First-principles data

TiO2:Be,Sb (rutile, 1 Be_Ti + 2 Sb_Ti in 8 f.u.), minimum-energy configuration among those examined, symmetry P1, at zero applied stress; r²SCAN+rVV10 (remark: not checked against measurements; the rutile cell is partly reconstructed); maximum atomic displacement of O relative to its ideal position 0.27 Å
rutile TiO2 with 1 Lu for Ti and 1 Ta for Ti in 8 formula units, lowest arrangement found, stress-free, space group Cm; r²SCAN+rVV10 (remark: not checked against measurements); maximum atomic displacement of O relative to its ideal position 0.20 Å
a (111) superlattice of perovskite SrTiO3 and BaTiO3, 2 and 2 cation planes in turn, stress-free, space group Cm; r²SCAN+rVV10 (remark: not checked against measurements); maximum atomic displacement of O relative to its ideal position 0.05 Å
4-formula-unit SrTiO3 perovskite supercell with 1 Zr substituted for Ti, fully strained epitaxial (001) film on SrRuO3, P4 phase; r²SCAN+rVV10 (remark: not checked against measurements; functionals give different space groups; for one orientation of the dopants); maximum atomic displacement of O relative to its ideal position 0.41 Å